TiSTe (space group P-6m2) (on the lattice of MoSTe) was studied in rVV10, where its density of states within about 0.2 eV of the Fermi energy equals 0.957 states/eV per atom.
Within r²SCAN, cubic YPdLi<sub>4</sub> (space group F-43m) is found to have a density of states within about 0.2 eV of the Fermi energy of 0.827 states/eV per atom, an intraband plasma frequency ω<sub>p</sub> (isotropic average) of 3.991 eV and a (ρλ)_avg over directions of 11.91 10⁻¹⁶ Ω m².